* amorphous In-Ga-Zn oxide (In:Ga:Zn = 1:4:1), Ga atom (bonded to 6 O; to 4 O without the defect; 3.95 Å from the defect) at interstitial H (charge -1; as H on metal; nearest metals In at 1.9 Å, In at 2.0 Å, Zn at 2.8 Å, In at 2.9 Å and Ga at 3.2 Å): r2SCAN (remark: not checked against measurements; a learned potential made the glass; usually not the lowest form at this charge; without the cell's charged background, about 0.2 eV higher per unit of positive charge; with the core hole its sign may differ) initial-state Ga 1s binding energy relative to the average for gallium in the defect-free film -0.43 eV, initial-state Ga 1s core-level shift (CLS) from the same atom's binding energy in the pristine structure -0.64 eV
* 3C-SiC (space group F-43m), Pb on Si's site, neutral, 1e20 defects/cm³: PBEsol (partly with r²SCAN force constants) + T-matrix and Boltzmann transport (remark: the same calculation in r2SCAN missed its lab check; from a small supercell, whose images affect the defect strongly) average inverse relaxation time for phonon-defect scattering at 2 THz (force-constant change ΔK only) 0.028 ns⁻¹, average inverse relaxation time for phonon-defect scattering at 3 THz (force-constant change ΔK only) 0.20 ns⁻¹, average inverse relaxation time for phonon-defect scattering at 4 THz (force-constant change ΔK only) 1.0 ns⁻¹, average inverse relaxation time for phonon-defect scattering at 6 THz (force-constant change ΔK only) 17 ns⁻¹, average inverse relaxation time for phonon-defect scattering at 8 THz (force-constant change ΔK only) 83 ns⁻¹, average inverse relaxation time for phonon-defect scattering at 12 THz (force-constant change ΔK only) 23 ns⁻¹
* amorphous InGaZnO_x (In/Ga/Zn molar ratio 3/1/2), Zn atom (bonded to 4 O; 3.35 Å from the defect) at interstitial H (charge -1; as H on metal; nearest metals Ga at 1.6 Å, In at 2.2 Å, Zn at 3.2 Å, Zn at 3.3 Å and Zn at 3.3 Å): HSE06 on r²SCAN geometries (remark: such values missed their lab check; a learned potential made the glass; usually not the lowest form at this charge) electric quadrupole interaction constant C_Q(⁶⁷Zn) 23.0 MHz
* slab model of the tetragonal HfO$_{2}$ (100) surface (P42/nmc, free-standing, 8 cation layers), 1 O removed from each face of the 37 Å² slab cell with 2 F added for each one, indexed using cell edges of 3.6, 3.6 and 5.2 Å: PBEsol on r²SCAN+rVV10 geometries (remark: not checked against measurements) bulk energy difference ΔE, parent phase minus monoclinic (P21/c) phase 134.8 meV per cation
* amorphous In-Ga-Zn oxide (In:Ga:Zn = 1:1:4), O atom (bonded to 2 Ga and 1 Zn; 3.82 Å from the defect) (the lower in shift of 2 such) at interstitial H (charge +1; as a hydroxyl; nearest metals Zn at 2.3 Å, Zn at 2.5 Å, Zn at 2.5 Å, In at 2.6 Å and Ga at 2.7 Å): r2SCAN (remark: not checked against measurements; a learned potential made the glass; without the cell's charged background, about 0.2 eV higher per unit of positive charge; with the core hole its sign may differ) initial-state O 1s binding energy relative to the average for oxygen in the defect-free film -0.23 eV, initial-state O 1s core-level shift (CLS) from the same atom's binding energy in the pristine structure -0.33 eV
* TiSi$_{2}$ (titanium disilicide) (space group Fddd), one Br atom captured by the Si monovacancy, Br adjacent to 5 Ti and 9 Si, including the cost of creating the vacancy, HBr as Br source with H$_{2}$ as by-product, elemental reservoir for the removed Si: r2SCAN (remark: not checked against measurements) dissolution energy neglecting zero-point vibrations 2.19 eV, E$_{sol}$ (with ZPE) 2.20 eV
* C (carbon) (space group Fd$\bar{3}$m), interstitial Cl atom, [defect] = 1×10²⁰ cm⁻³, q = -1, ignoring scattering from mobile carriers: HSE06 (partly with r²SCAN force constants) + T-matrix and Boltzmann transport (remark: the same calculation in r2SCAN missed its lab check on dopants that give free carriers; from a small supercell, whose images affect the defect strongly) phonon thermal conductivity at 300 K including only the defect's force-constant perturbation and not its mass 1010 W/m·K
* CH(SiI$_{3}$)CHCHCHCH ring adsorbed on the silicon-terminated (210) face of TiSi (axes ordered b < c < a): rev-vdW-DF2 (remark: this method missed its lab check) adsorption energy E$_{ads}$ (negative = bound) -2.19 eV, energy of formation from HI(g), SiH$_{4}$(g), CH$_{4}$(g) and H$_{2}$(g) 1.62 eV
* clean (0001) facet of Ru, HfCl4 adsorbed on a full inhibitor layer of trichloro(propyl)silane (bound by Si(nPr)Cl3 → SiC3H7Cl* + 2 Cl*; 1.3 per nm²), 1.57 nm² surface unit cell, gas-phase pressure of 10 Pa: transition-state theory on rev-vdW-DF2//r²SCAN+rVV10 (remark: not checked against measurements; the inhibitors move aside, over an unknown barrier; with estimated vibrations) log10 θ$_{eq}$ of the intact molecule at 250 °C, neglecting reactions 0.0
* gas-phase dissociative ionization e⁻ + Ga(NHMe)3 → Ga(NHMe)2 + NHMe⁺ (rearranged) + 2 e⁻: B2GP-PLYP-D3(BJ)//ωB97X-D3(BJ) (remark: not checked against measurements) thermodynamic threshold energy at 0 K 9.47 eV
* β-Si$_{3}$N$_{4}$(0001) terminated with 6.0 NH$_{2}$ and 6.0 NH groups per nm², reaction N-H* + SiH3(NSi2H6) → N-SiH2(NSi2H6)* + H2 (first ligand exchange), surface supercell of 1.50 nm²: transition-state theory on rev-vdW-DF2//r²SCAN+rVV10 (remark: r2SCAN+rVV10 missed its lab check on barriers) common logarithm of the rate constant in s⁻¹ for the adsorbed reactant to cross the barrier at 300 °C 1.5, common logarithm of the rate constant in s⁻¹ for the adsorbed reactant to cross the barrier at 400 °C 2.9
* RhSi (rhodium silicide) (space group Pnma), exactly stoichiometric: r²SCAN + transition-state theory with r²SCAN vibrations (remark: this method missed its lab check on diffusion in compounds; a lower path may exist) diffusion activation energy Q of Rh along [100] for net transport, not tracer diffusion, at 300 °C 4.83 eV, log10 of the mass-transport (non-tracer) diffusion coefficient of Rh along the a axis in cm²/s at 100 °C -64.9, log10 of the mass-transport (non-tracer) diffusion coefficient of Rh along the a axis in cm²/s at 300 °C -42.2, log10 of the mass-transport (non-tracer) diffusion coefficient of Rh along the a axis in cm²/s at 400 °C -35.9, pre-exponential term D$_{0}$ of Rh diffusion along [100] (net transport, not tracer) 2 cm²/s, ΔV* for Rh diffusion ∥ a (net transport, not tracer) 0.98 atomic volumes